First-principles data

W3Mo2Ge2Si8 (space group C2/m) | OFR2 (remark: doubtful: it includes the strain energy of another functional's geometry) | formation energy -0.27 eV/atom
orthorhombic YLaO3 | SevenNet-0+D3(BJ) (machine-learned potential) | formation energy -3.59 eV/atom
AlNi5Se2 (space group No. 139), two-dimensional crystal, number of layers: 1 | PET-OMat-S (machine-learned potential) (remark: doubtful: it includes the strain energy of another functional's geometry) | formation energy -0.39 eV/atom
In4PdPt2 (space group No. 166) | hybrid DFT (HSE06) (remark: doubtful: it includes the strain energy of another functional's geometry) | formation energy -0.57 eV/atom
La2SiO5 (space group P21/c) | DFT (LDA) (remark: doubtful: it includes the strain energy of another functional's geometry) | formation energy -3.70 eV/atom
Ga2CuTe4 (space group No. 121) | DFT (r2SCAN) | formation energy -0.31 eV/atom
NiSnSb (space group Pmn21) | mBEEF (remark: doubtful: it includes the strain energy of another functional's geometry) | formation energy -0.22 eV/atom
GaCu2BSe3S (space group No. 6) | DFT (PBEsol) | formation energy -0.30 eV/atom
MnBa2Si3 (space group No. 69) | SevenNet-0 (machine-learned potential) | formation energy -0.32 eV/atom
Al4CuAg3La2 (space group No. 115) | optB88-vdW | formation energy -0.40 eV/atom
Sn2Pt3SeS9 (space group No. 8) | rev-vdW-DF2 | formation energy -0.49 eV/atom
BiY2SbO8 (space group No. 65) | DFT (LDA) (remark: doubtful: it includes the strain energy of another functional's geometry) | formation energy -2.40 eV/atom
Co2Mg2Ge (space group No. 127) | hybrid DFT (HSE06) (remark: doubtful) | formation energy -0.04 eV/atom
WTa (space group No. 227) | hybrid DFT (HSE06) (remark: doubtful: it includes the strain energy of another functional's geometry) | formation energy -0.06 eV/atom
Ga3Zn6Au3Sr2Ba (space group No. 42) | DFT (r2SCAN) | formation energy -0.48 eV/atom
CsErS2 (space group R-3m) | DFT (PBEsol) | formation energy -1.81 eV/atom